formula	space group	system	method	remark	result	lab value
TaMo3Se8	Pm	-	r2SCAN+rVV10	-	mean interlayer spacing ⟨d⟩ 6.420 Å	-
zirconium digermanide	P2₁/m	-	r2SCAN+SOC	-	density of states within about 0.4 eV of the Fermi energy 0.279 states/eV per atom	-
TaTi₄W₁₃	Cm	middle one of the dopant pairs	vdW-DF-cx	doubtful: it includes the strain energy of another functional's geometry	binding energy E_b of the defect pair (negative for attraction) 0.029 eV	-
HfNi₂Si₄Ti₃	Amm2	-	DFT-PBEsol	-	incompressibility 172 GPa	-
GaNiZr(10-10) slab	P-62m	d_slab = 5.9 Å	PET-MAD-S 1.6 (machine-learned potential)	-	specific surface energy 2.29 J m⁻²	-
Ir₆SeTe₁₅	R-3	two solute atoms near each other	rMS-RPBEl	-	density of states within about 0.4 eV of the Fermi energy 0.270 states/eV per atom	-
Br₅ClLi₄Rb₂	C2	-	DFT-PBEsol	-	E_f -1.76 eV/atom	-
Ga3Al4As7	I-4m2	Hg substituting for Ga (site 1 of 2), 1 in 6	DFT-HSE06	-	calculated largest spacing between adjacent energy levels near the Fermi level 1.413 eV; calculated highest occupied to lowest unoccupied eigenvalue gap 0.000 eV	-
In₅Pt(100) slab	I4/mcm	d_slab = 7.0 Å	HISS	-	density of states within about 0.2 eV of the Fermi energy 0.333 states/eV per atom	-
As₃B₆PSb₂	P3m1	neutral point defect Vac_P, calculated in a cell of 48 atoms	DD-r2SCANH	-	net spin magnetisation per cell 1 Bohr magnetons	-
CeNiAl4	Cmcm	-	DFT-HSE06	-	E_f -0.61 eV/atom	-
Cd₇MgSe₆Te₂	C2	-	DFT-HSE06	-	calculated largest spacing between adjacent energy levels near the Fermi level 1.567 eV; calculated highest occupied to lowest unoccupied eigenvalue gap 1.567 eV	-
Au₃Pd₄Ti	I4/mmm	neutral point defect Hᵢ, calculated in a cell of 32 atoms	DFT-r2SCAN	-	maximum atomic displacement in the host lattice 0.105 Å	-
AlBaGaS₄	P4/nbm	neutral point defect Ga_Al, 28 atoms per supercell, pure elements as reference	MACE-MPA-0 (machine-learned potential)	-	defect formation energy 1.05 eV	-
aluminium tantalate	P2/c	-	DFT-r2SCAN	-	theoretical density 7.483 g/cm3; average nearest-neighbour interatomic distance 1.898 Å; cell length a 4.525 Å; lattice constant b 5.458 Å; unit cell dimension c 4.887 Å; cell angle beta (conventional cell) 91.42 deg	AlTaO4 (alumotantite, Pbcn): density 7.47 g/cm³
CoInS₃Ti	P2₁/m	neutral point defect Vac_Co, calculated in a cell of 36 atoms	PBEsol+DMFT	-	largest paramagnetic-state d-shell local moment at long times 1.354 Bohr magnetons; maximum equal-time d-shell moment 1.800 Bohr magnetons	-
In₈Sn₃	C2/m	-	r2SCAN+D3(BJ)-ATM	-	density of states within about 0.4 eV of the Fermi energy 0.436 states/eV per atom	-
AgAu₂CuSn₂(110) slab	Cmme	d_slab = 5.3 Å	DFT-PBEsol	-	density of states within about 0.2 eV of the Fermi energy 0.384 states/eV per atom	-
Ag₁₂Al₅Ga	P-62m	-	PET-OMat-S (machine-learned potential)	-	G_VRH 33.45 GPa; aggregate Young's modulus Y (VRH) 89.18 GPa; elastic stiffness coefficient c11 142.4 GPa; elastic stiffness coefficient c12 68.52 GPa; elastic stiffness coefficient c13 58.50 GPa; elastic stiffness coefficient c33 145.4 GPa	-
SeZr₂(11-20) slab	P6₃/mmc	d_slab = 3.5 Å	r2SCAN+SOC	doubtful: it includes the strain energy of another functional's geometry	specific surface energy 1.43 J m⁻²	-
Ru8GeSi7	P4/mmm	Sb substituting for Si (site 5 of 5), 7.14% Sb	DFT-HSE06	-	density of states within about 0.4 eV of the Fermi energy 0.120 states/eV per atom	-
CsPSSe₂	Immm	-	DFT-PBEsol	-	θ_D from the mean sound velocity 120.5 K	-
Nb₂Ru	I4/mmm	-	MACE-MPA-0 (machine-learned potential)	without LO-TO splitting	highest phonon wavenumber at q = 0 (without LO–TO splitting) 248 cm-1	-
keatite (silicon dioxide)	P4₃2₁2	point defect Ir_Si (site 1 of 2), site fraction 1/12	DFT-HSE06	-	⟨d⟩ from the doped site to its 4 NNs 1.896 Å	-